Calculated properties

The neutral V_Na defect (site 1 of 2) in Cd1 Ge1 Na2 Se4 in #82 (32-atom cell) was studied in DFT-PBEsol (remark: doubtful), where its total spin magnetic moment of the cell equals 0.225 μB and its maximum spin magnetic moment on a single atom equals 0.011 μB.
The neutral C_i defect in Mo8 W1 in #139 (27-atom cell) was studied in DFT-PBEsol, where its DOS within ~0.4 eV of E_F equals 0.678 states/eV per atom.
The neutral Ta_Al defect in Al1 Ta1 in #194 (36-atom cell) was studied in hybrid DFT (HSE06), where its DOS within ~0.4 eV of E_F equals 0.367 states/eV per atom.
Within hybrid DFT (HSE06), the neutral V_Se defect (next to 1 Pd and 2 Pt) in a sheet of Pd1 Pt3 Se8 (48-atom cell) (remark: doubtful) is found to have a calculated largest E_g near the Fermi energy of 0.609 eV and a calculated E_LUMO − E_HOMO of 0.609 eV.